First-principles data

## 4H-carborundum, F dopant on a C site adjacent to a B dopant on a Si site, charge-state-specific ground-state geometry
HSE06 results
remark: not checked against measurements
lowest principal value of the elastic dipole (positive if it expands the crystal) (charge 0): -19.2 eV
middle principal value of the elastic dipole (positive if it expands the crystal) (charge 0): 5.4 eV
highest principal value of the elastic dipole (positive if it expands the crystal) (charge 0): 7.5 eV